{"compound": "the reaction Si(CH3)2(OH)* → Si(CH3)(OH)* + CH3* on Ru(0001)", "method": "r2SCAN+rVV10//rev-vdW-DF2", "remark": "the same calculation in rev-vdW-DF2 missed its lab check", "activation energy from the adsorbed reactant [eV]": 0.25}